rVV10 gives a two-dimensional crystal of Mn2GeBr6 in C2/m, monoclinic (1 monolayer) a formation enthalpy of -0.89 eV atom⁻¹.
rVV10 predicts that a sheet of γ-InSe in R3m (1 layer) has an ionization potential (IP) of 6.08 eV.
DFT-r2SCAN gives the (010) surface of Au5Sn2Sb2 in C2/m (4.4 Å film) (remark: doubtful) an electronic DOS in a window of about ±0.2 eV centered on the Fermi energy of 0.443 states/eV per atom.
DFT-HSE06 gives Al2Ni2PtCo in P4mm, tetragonal an electronic DOS in a window of about ±0.4 eV centered on the Fermi energy of 0.324 states/eV per atom, an electron spin polarization in an energy window around EF of -7.38 % and a largest atomic spin magnetic moment of 1.945 μ_B.
DFT-HSE06 gives the Pt5Co3Fe2 (110) surface in P4/mmm, tetragonal (film thickness 7.6 Å) (remark: doubtful: the cells may be in different spin or electronic states, so their differences needn't come from the stated change) a magnetization M of 1.51 Bohr magnetons per atom.
DFT-r2SCAN predicts that a neutral Ni-site vacancy (V_Ni) (site 1 of 3) in trinickel silicide (Ni3Si) in I4/mmm, tetragonal (Ni-rich case, periodic cell with 32 atoms) has an E_f of 1.36 eV.
vdW-DF2 gives Ni3Pt3Mo in P63/m, hexagonal an electronic DOS in a window of about ±0.4 eV centered on the Fermi energy of 0.986 states/eV per atom.
DFT-PBEsol predicts that ordered In0.5Al0.5N in P3m1, trigonal has a unit-cell parameter a of 3.307 Å, a unit-cell parameter c of 5.449 Å, a mass density of 5.464 g/cm3, an avg. NN distance rNN of 1.953 Å and an average distance d_avg from In to the 4 nearest atoms of 2.115 Å.